Computed values

With Boltzmann equation in PET-OMat, on a structure that the potential relaxed and DFT didn't, with U's mass set to 175, we obtain for UVB2O6 [#148] (temperature: 300, grain: 50, mass of: U, mass: 175.0) a mean lattice thermal conductivity in grains of 50 nm at 300 K by the Boltzmann equation in a learned potential, with one element's mass changed of 4.31 W/(m K).